Computed values

interstitial O at the hcp Ru (12 -10 -2 3)/(-4 -6 10 13) asymmetric 53° boundary, MLFF-screened site, rank 1 out of 161 counting from the most stable, areal solute concentration 0.77 atoms/nm² | PBEsol (remark: not checked against measurements) | energy change on moving the solute from its most stable site in bulk Ru to this site (negative if bound): -2.66 eV